Crystal & Symmetry & Functional & Remark & Result & expt. \\
\hline
orthorhombic PbCl$_{2}$(100) on top of cubic InP(110) & - & r2SCAN+rVV10 with HSE06 band edges & - & valence offset (film less substrate) -1.96 eV; conduction offset (film less substrate) 0.913 eV & - \\
In$_{0.3125}$Ga$_{0.6875}$As$_{0.3125}$Sb$_{0.6875}$/Al$_{0.8125}$Ga$_{0.1875}$As$_{0.125}$Sb$_{0.875}$ (substrate: InAs(001)) & - & HSE06 with spin–orbit coupling & - & hole barrier from the first layer into the second 0.314 eV; computed second layer's gap 1.46 eV & - \\
HfZn$_{5}$ & Cmmm & DFT (r2SCAN) & - & work of adhesion to MgO(001) by r2SCAN 0.78 J/m² & - \\
cubic CaTe(100) on top of orthorhombic YBO$_{3}$(100) & - & r2SCAN+rVV10 with HSE06 band edges & - & valence offset (film less substrate) 4.06 eV; conduction offset (film less substrate) -1.03 eV & - \\
cubic RuAl(100)/hexagonal MoN(10$\bar{1}$1) junction & - & r2SCAN+rVV10 & - & work of separation 4.72 J/m²; shortest distance across 1.95 Å; contact potential 0.702 eV & - \\
SiC(110) [F$\bar{4}$3m] on top of orthorhombic BaCu$_{2}$Se$_{2}$(001) & - & r2SCAN+rVV10 with HSE06 band edges & - & valence offset (film less substrate) -0.773 eV; conduction offset (film less substrate) -0.239 eV & - \\
a-Ca$_{0.6}$Ta$_{0.4}$O$_{1.6}$/4H-SiC stack & - & DFT (r2SCAN) & a learned potential made the glass & insulator density 5.17 g/cm³; insulator's optical permittivity 3.35 & - \\
orthorhombic Y$_{3}$Ge$_{4}$(001)/orthorhombic Ge$_{2}$ON$_{2}$(100) junction & - & r2SCAN+rVV10 & this method failed a lab check: work of separation & work of separation 3.16 J/m² & - \\
orthorhombic Cu$_{2}$SnTe$_{3}$(010)/tetragonal AgInS$_{2}$(103) junction, fit 3 & - & r2SCAN+rVV10 & - & shortest distance across 2.23 Å; interface dipole -1.61 eV & - \\
Fm-3m Ni(111) on P63mc CdSe(10-10) & - & r2SCAN+rVV10 & this method failed a lab check: work of separation & work of separation 1.47 J/m² & - \\
Gd$_{3}$Si$_{5}$ contact to InP(001) & - & DFT (r2SCAN) & - & interface energy -0.0754 J/m² & - \\
I4/mmm NbGa3(001) on Pnma NaMgF3(010) & - & r2SCAN+rVV10 & this method failed a lab check: work of separation & work of separation 0.704 J/m² & - \\
cubic Nb$_{3}$Sn(100)/orthorhombic SrRuO$_{3}$(101) junction & - & r2SCAN+rVV10 & - & work of separation 5.40 J/m²; shortest distance across 1.97 Å; contact potential -1.10 eV & - \\
TiW & Cmmm & DFT (r2SCAN) & - & formation energy 0.01 eV/atom & - \\
cubic TiRu(110)/cubic NaF(100) & - & r2SCAN+rVV10 with HSE06 band edges & this method failed a lab check: a barrier's change between two metals on one substrate & electron barrier 2.16 eV; hole barrier 6.68 eV & - \\
cubic CoO(100)/cubic ScNiSb(100) junction & - & r2SCAN+rVV10 & - & work of separation 1.34 J/m²; shortest distance across 1.87 Å; interface dipole -0.0729 eV & - \\
TiN contact to InP(001) & - & r2SCAN with HSE06 band edges & this method failed a lab check: a barrier's change between two contacts on one III–V crystal; this method failed a lab check: a barrier's change between two nitrides or other such compounds on Si or Ge & electron barrier 0.330 eV; hole barrier 1.01 eV & - \\
cubic TmTl(110)/cubic LiAlSi(110) & - & r2SCAN+rVV10 with HSE06 band edges & this method failed a lab check: a barrier's change between two metals on one substrate; 4f levels left out & electron barrier 0.142 eV; hole barrier 0.322 eV & - \\
P42/mnm MgF2(110) on Imma Ca3GeO(011), fit 4 & - & r2SCAN+rVV10 with HSE06 band edges & - & valence offset (film less substrate) -7.61 eV; conduction offset (film less substrate) 1.41 eV & - \\
1L-PtSeS/1L-GeSe & - & HSE06 with r2SCAN's spin-orbit shift & - & computed lower sheet's gap 1.82 eV; computed upper sheet's gap 2.11 eV & - \\
cubic BaSe(100) on top of orthorhombic Ba$_{2}$ZnAs$_{2}$(010) & - & r2SCAN+rVV10 with HSE06 band edges & - & valence offset (film less substrate) -1.63 eV; conduction offset (film less substrate) -0.0763 eV & - \\
trigonal TiSe$_{2}$(0001)/cubic HfPdSn(110) & - & r2SCAN+rVV10 with HSE06 band edges & this method failed a lab check: a barrier's change between two metals on one substrate & electron barrier 0.124 eV; hole barrier 0.456 eV & - \\
tetragonal YB$_{4}$(001)/triclinic Ca$_{2}$V$_{2}$O$_{7}$(101) junction & - & r2SCAN+rVV10 & - & shortest distance across 1.40 Å; interface dipole -0.373 eV & - \\
chalcopyrite BeSiAs$_{2}$ & - & an estimate of the branch point (r2SCAN+rVV10) & - & height of the branch point above the valence-band top 0.19 eV & - \\
tetragonal LaSF(001)/rhombohedral RbLaSe$_{2}$(10$\bar{1}$4) junction & - & r2SCAN+rVV10 & - & work of separation 0.479 J/m²; shortest distance across 3.04 Å; interface dipole 0.566 eV & - \\
I-42d MgSiAs2(100) on Cmc21 ZrGeTe4(010), fit 2 & - & r2SCAN+rVV10 with HSE06 band edges & - & valence offset (film less substrate) -0.794 eV; conduction offset (film less substrate) 0.325 eV & - \\
Au contact to AlSb(001) & - & r2SCAN with HSE06 band edges & this method failed a lab check: a barrier's change between two contacts on one III–V crystal; this method failed a lab check: a barrier's change between two nitrides or other such compounds on Si or Ge & electron barrier 1.05 eV; hole barrier 0.522 eV & Au on AlSb: Schottky barrier for electrons 1.08 eV (n-type), Schottky barrier for holes 0.54 eV (300 K, p-type) \\
brookite-structured TiO$_{2}$(110) covered by Rh(001) & - & r2SCAN+rVV10 & - & spacing 1.70 Å & - \\
single-layer InSe supported on Td-WTe$_{2}$ & - & r2SCAN+rVV10 with HSE06 band edges & this method failed a lab check: a barrier's change between two contacts, against spectra & electron barrier 0.579 eV; hole barrier 1.83 eV & - \\
CaLa$_{5}$Se$_{8}$ & I$\bar{4}$ & DFT (r2SCAN) & - & net magnetic moment 0.00 μB/atom & - \\
cubic V$_{3}$Sn(100)/rhombohedral MgCN$_{2}$(01$\bar{1}$2) & - & r2SCAN+rVV10 with HSE06 band edges & this method failed a lab check: a barrier's change between two metals on one substrate & electron barrier 1.75 eV; hole barrier 3.27 eV & - \\
orthorhombic Sc$_{2}$Se$_{3}$(001)/cubic KBr(100) junction & - & r2SCAN+rVV10 & - & work of separation 0.397 J/m²; shortest distance across 2.75 Å; interface dipole 1.08 eV & - \\